Calculated properties

trigonal InGaSb₂ (P3m1) (ε_biax = +2% in the (0001) plane, all other strains zero) was studied in hybrid DFT (HSE06) (remark: doubtful: the step to a band edge, which was taken from another method's bands, may not hold here), where its calculated band gap equals 0.0 eV. Measurements on unstrained Ga0.5In0.5Sb (alloy, F-43m) find a band gap of 0.34 eV.
hcp Re (at 10 GPa) was studied in TPSS, where its DOS within ~0.2 eV of E_F equals 0.818 states/eV per atom and its mean magnitude of the group velocity on the Fermi surface equals 5.649 10⁵ m/s.